Calculated properties

low-density a-InGaZnO4 model with ρ = 4.75 g·cm⁻³, Ga atom (bonded to 4 O; 2.83 Å from the defect) at an O vacancy (charge +2; the missing O was bonded to 1 In and 2 Ga; nearest metals In at 2.5 Å, Ga at 2.6 Å, Ga at 2.8 Å, Zn at 3.3 Å and Zn at 3.3 Å); r²SCAN (remark: not checked against measurements; a learned potential made the glass; without the cell's charged background, about 0.2 eV higher per unit of positive charge; with the core hole its sign may differ); initial-state ΔBE(Ga 1s) vs. the Ga mean in the defect-free film: 0.54 eV; initial-state Ga 1s core-level shift (CLS) from the same atom's binding energy in the pristine structure: 0.42 eV